When Al₂CS in R3m, rhombohedral (+2% uniaxial strain along [11-20], other dimensions held) is calculated with PBE0, the calculated min. direct gap is 3.338 eV.
When Pb₂ZrHfO₆ in Fm3̄m, cubic is calculated with PBEsol, the V/N is 14 Å³/atom.
We ran PBE0@PBE on ordered Ge₀.₇₅Si₀.₂₅O₂ in P2, monoclinic (-1% biaxial strain in the (001) plane) and found that its calculated E_gap is 5.4 eV.
We ran r2SCAN on ordered Hf₀.₅Zr₀.₅O₂ in Pc, monoclinic (remark: doubtful: it includes the strain energy of another functional's geometry) and found that its E_form is -3.8 eV/atom.